| crystal | system | theory | remark | result |
|---|---|---|---|---|
| InGaZnO4 (amorphous) | O atom (bonded to 2 In, 1 Ga and 1 Zn; 3.88 Å from the defect) at an O vacancy holding one H (charge -1; as H on metal; the missing O was bonded to 1 In, 1 Ga and 1 Zn; nearest metals In at 1.6 Å, Ga at 1.7 Å, Zn at 2.5 Å, Zn at 2.7 Å and Ga at 3.7 Å) | DFT (r2SCAN) | such values missed their lab check; a learned potential made the glass; metals trap two of the electrons, and in HSE06 such forms are almost never as stable as charge +1 | ¹⁷O quadrupolar coupling constant C_Q -3.41 MHz; η_Q 0.61 |
| amorphous In-Ga-Zn oxide (In:Ga:Zn = 3:1:2) | O atom (bonded to 2 In and 2 Zn; 3.27 Å from the defect) at an O vacancy (charge +2; the missing O was bonded to 1 In and 2 Zn; nearest metals Zn at 2.2 Å, In at 2.6 Å, Zn at 2.9 Å, Zn at 3.2 Å and In at 3.2 Å) | LAK on r2SCAN geometries | such values missed their lab check; a learned potential made the glass | ¹⁷O quadrupolar coupling constant C_Q 2.05 MHz |
| amorphous In-Ga-Zn oxide (In:Ga:Zn = 4:2:3) | O atom (bonded to 3 In; 3.31 Å from the defect) at an O vacancy (charge 0; the missing O was bonded to 3 In; nearest metals In at 1.5 Å, In at 2.1 Å, In at 2.5 Å, Zn at 2.8 Å and Zn at 3.3 Å) | LAK on r2SCAN geometries | such values missed their lab check; a learned potential made the glass | ¹⁷O quadrupolar coupling constant C_Q 4.12 MHz |
| amorphous InGaZnO_x (In/Ga/Zn molar ratio 2/2/1) | O atom (bonded to 3 In and 1 Zn at 1.98 to 2.24 Å), defect-free, quenched sample 1 | LAK on r2SCAN geometries | such values missed their lab check; a learned potential made the glass; the sign means little, as η is near 1 | ¹⁷O quadrupolar coupling constant C_Q -1.53 MHz |